Zn on the Al site (ZnAl) in yttrium aluminum germanide YAlGe (space group I4/mmm) (sublattice concentration 1/10) was studied in hybrid DFT (HSE06), where its ΔE_sub equals -0.07 eV.